Calculated properties

InTi4N5 (space group R-3m), neutral vacancy on the indium sublattice (VIn) by DFT-r2SCAN -> M_tot(with vacancy) − M_tot(pristine) 0.00 Bohr magnetons
U3Pt4 (space group R-3) by DFT-r2SCAN -> calculated density 16.72 g cm⁻³, formation energy with respect to competing phases 18 meV/atom, cohesive energy 6.47 eV/atom, N(EF) 1.33 per eV per atom
LiCu4Mg9BeAl5Te20 (space group P1) by r2SCAN+rVV10 -> total magnetic moment per atom 0.0 μB/atom
willemite (Zn2SiO4) by r2SCAN+rVV10 -> modulus of elasticity in shear 34 GPa, Young's modulus 94 GPa
Ti4V2Ga2Ge4C3 (space group C2/c) by DFT-PBEsol -> formation enthalpy -0.6 eV/atom
La3AlO (space group Pm-3m) by r2SCAN+rVV10 -> calculated density 6.04 g cm⁻³, formation energy with respect to competing phases -34 meV/atom, cohesive energy 5.34 eV/atom, N(EF) 0.48 per eV per atom
Li2YAu4 (space group I4/mmm) by DFT-r2SCAN -> total magnetic moment per atom 0.0 μB/atom
CoFeN2 (space group P-4m2) by DFT-r2SCAN -> calculated density 5.78 g cm⁻³, formation energy with respect to competing phases 134 meV/atom, cohesive energy 4.73 eV/atom, N(EF) 0.51 per eV per atom